First-principles data

Compound	Symmetry	Functional	Remark	Formation energy [eV per atom]	measured
Sc2RuIn	P4/mmm	DFT-LDA	doubtful: it includes the strain energy of another functional's geometry	-0.6	-
TiPdIn	P63/mmc	HSE	-	-0.6	-
BaPb2V6O18	C2	GGA-PBEsol	-	-2.3	-
ZrTaNiSi3	Amm2	r²SCAN-L	-	-0.4	-
CaPbCdO2ICl	Cm	MACE-MPA-0 (machine-learned potential)	-	-1.7	-
ordered LuSi0.75Ge0.25S	I-42m	optB86b-vdW	doubtful: it includes the strain energy of another functional's geometry	-1.4	-
ZrCuPdAl	F-43m	r²SCAN+SOC	-	-0.6	-
In2Al4N3As3	P3m1	GGA-PBEsol	-	-0.3	-
MgAl5	P-6m2	MACE-MPA-0 (machine-learned potential)	-	0.0	-
AuC4N3	Ima2	DFT-LDA	doubtful: it includes the strain energy of another functional's geometry	0.6	-
ordered PbS0.5Se0.25Te0.25	C2/m	PET-OMat-S (machine-learned potential)	-	-0.5	-
Sc6YN7	I4/mmm	r²SCAN+SOC	-	-2.1	-
Hf4N4SO	Cmmm	WC	doubtful: it includes the strain energy of another functional's geometry	-1.9	-
Ru3Zn2Si	Cmmm	MS0	-	-0.2	-
VPt	P4/mmm	HSE	doubtful: it includes the strain energy of another functional's geometry	-0.7	-
VMnIn	I4mm	GGA-PBEsol	-	0.0	-
NaLaIn2Cl6	R3	r²SCAN+SOC	-	-1.9	-
K5AuO2Te	P4/mmm	r²SCAN	-	-1.2	-
CsAlSe2	Ama2	GGA-PBEsol	-	-1.2	-
SnSi5C6	P3m1	PET-OMat-S+D3(BJ) (machine-learned potential)	-	0.0	-
ordered Cs0.5Na0.5S	Imm2	GGA-PBEsol	-	-0.8	-
AgCuGa	Cc	PET-OMat-S (machine-learned potential)	-	0.0	-
ordered Mg0.4Cd0.6S0.4Te0.6	Imm2	r²SCAN+D3(BJ)-ATM	doubtful: it includes the strain energy of another functional's geometry	-0.9	-
AlGa3GeSb2Te	Cm	WC	doubtful: it includes the strain energy of another functional's geometry	-0.1	-
WZr2TiN4	Pmm2	rev-vdW-DF2	-	-1.5	-
Sc2In3GaN6	C2/m	r²SCAN	-	-0.7	-
germania	C2/m	HSE	doubtful: it includes the strain energy of another functional's geometry	-1.7	GeO2 (amorphous): formation enthalpy = -128.3 kcal/mol (298 K, glass)
Pt2CuAl3	P-3m1	rSCAN	-	-0.8	-
ScTiP	P4/nmm	GGA-PBEsol	-	-1.2	-
In3GaSb4	P-4m2	vdW-DF2	-	-0.1	-
K2HfWO6	Fm-3m	LAK	-	-2.9	-
Ti2SiN	P63/mmc	PET-MAD-S 1.6 (machine-learned potential)	-	-1.3	-